r²SCAN predicts that IrRu3Zr4 in Pmmm has a spectral reflectance R(λ) at 450 nm of 47 %, a spectral reflectance R(λ) at 550 nm of 47 %, a spectral reflectance R(λ) at 633 nm of 52 % and a spectral reflectance R(λ) at 650 nm of 53 %.